compound	space group	functional	result
Sr3Zn3Ga	C2/m	DFT-r2SCAN	3d-projected electron count per Zn site in the occupied bands 10; centre of gravity of the occupied Zn 3d states with respect to the Fermi energy -7.28 eV; 4s-projected electron count per Ga site in the occupied bands 1.7; centre of gravity of the occupied Ga 4s states with respect to the Fermi energy -5.91 eV; 4p-projected electron count per Ga site in the occupied bands 3.5; centre of gravity of the occupied Ga 4p states with respect to the Fermi energy -1.65 eV
Yb2ZnOsO6	C2/m	DFT-r2SCAN	5d-projected electron count per Os site in the occupied bands 5.4; centre of gravity of the occupied Os 5d states with respect to the Fermi energy -5.24 eV; 2p-projected electron count per O site in the occupied bands 5.0; centre of gravity of the occupied O 2p states with respect to the Fermi energy -4.88 eV
ErPdSn	P-62m	DFT-r2SCAN	5d-projected electron count per Er site in the occupied bands 2.1; centre of gravity of the occupied Er 5d states with respect to the Fermi energy -2.52 eV; 4d-projected electron count per Pd site in the occupied bands 9.3; centre of gravity of the occupied Pd 4d states with respect to the Fermi energy -3.63 eV; 5s-projected electron count per Sn site in the occupied bands 1.3; centre of gravity of the occupied Sn 5s states with respect to the Fermi energy -7.85 eV
magnesiotaaffeite-2N'2S (Mg3BeAl8O16)	-	DFT-r2SCAN	3p-projected electron count per Al site in the occupied bands 0.7; band center ε_3p − E_VBM of occupied Al states -3.40 eV; 2p-projected electron count per O site in the occupied bands 5.2; band center ε_2p − E_VBM of occupied O states -2.26 eV